Computed values

| Compound | Space group | System | Theory | Result |
|---|---|---|---|---|
| Rh2Cu | P-3m1 | - | PBEsol | total magnetic moment per atom 0.00 μB/atom |
| ThRu6P4 | P-6m2 | (20-21) surface | PET-MAD | N2 dissociation TS energy from a machine-learning potential on structures it optimized 0.20 eV; MLIP molecular adsorption energy of N2 (MLIP-relaxed structures) -1.14 eV; MLIP energy of adjacent coadsorbed N2 fragments (MLIP-relaxed structures) -1.86 eV |
| Cd2SbO2(PO4) | Cmc2_1 | - | r2SCAN | volume 13.7 Å3/atom |
| ThZrO2Se2 | P4mm | - | optB86b-vdW | volume 17.1 Å3/atom |